Computed values

Crystal, Space group, Functional, Enthalpy of mixing ΔH_mix from the Pm-3m end members ScCu and ScAl [meV atom⁻¹]
Sc4AlCu3, "Im-3m, cubic", MACE-MPA-0 (machine-learned potential), 10.70